Calculated properties

Ca₂LaAl₉ (R3̄m), Ba dopant on a La site, 1 in 4 / vdW-DF3-opt2 / DOS near EF (about ±0.4 eV) 0.449 states/eV per atom
CuGaGe (F-43m) / r²SCAN (remark: doubtful) / DOS near EF (about ±0.4 eV) 0.315 states/eV per atom
Sr₂Pt₃Al₄Ge (P4̄m2), In dopant on a Ge site, 1 in 4 / rev-vdW-DF2 / DOS near EF (about ±0.4 eV) 0.492 states/eV per atom
Pt₂Sn₃ (P6₃/mmc), Ag dopant on a Sn site (10-fold site), 5.56% Ag / HISS / DOS near EF (about ±0.4 eV) 0.254 states/eV per atom